Calculated properties

crystal	space group	functional	result
Cs2PbPuSe4 (cesium lead plutonium selenide)	P2/m, #10	r²SCAN+rVV10	magnetic moment 0.00 μB/atom
C8H7N3OS	P2_1/c, #14	DFT-HSE06	calculated band gap 2.82 eV
Ba1 O14 P4 Sc2	P-1, #2	DFT-r2SCAN	distance to the next valence band 0.00 eV
O7 Si2 Sn1 Zr1	C2, #5	DFT-r2SCAN	field gradient Vzz (Zr) -7.91 ×10²¹ V/m²; field gradient's asymmetry (Zr) 0.48; quadrupole coupling size (Zr) 33.7 MHz; highest NQR line (Zr) 9.71 MHz; field gradient Vzz (Sn) 14.8 ×10²¹ V/m²; field gradient's asymmetry (Sn) 0.62